Calculated properties

Crystal	Symmetry	System	Method	Remark	Result
Mg3ZnS4	P-43m	interstitial H	DD-RSH-CAM	-	(1+/1−) defect level above the top of the valence band 3.19 eV; (1+/1−) defect level below the bottom of the conduction band 1.91 eV
BaPr2Sc2O7	P4_2/mnm, No. 136	Pr vacancy (V_Pr)	HSE06	further charges may be stable; 4f levels left out	(1−/3−) defect level above the top of the valence band 1.44 eV; (1−/3−) defect level below the bottom of the conduction band 3.74 eV
Ca2AuSb	Fm-3m, No. 225	Au vacancy (V_Au)	r²SCAN+rVV10 with HSE06 band edges	-	(1+/0) defect level above the top of the valence band 0.36 eV; (1+/0) defect level below the bottom of the conduction band 0.00 eV
wurtzite GaN	P63mc	C on N's site next to a vacancy of Ga	HSE06	C_N–v_Ga(+4) can rearrange into a lower defect; C_N–v_Ga(+2) can rearrange into a lower defect; C_N–v_Ga can rearrange into a lower defect	(4+/2+) defect level above the top of the valence band 0.50 eV; (4+/2+) defect level below the bottom of the conduction band 2.70 eV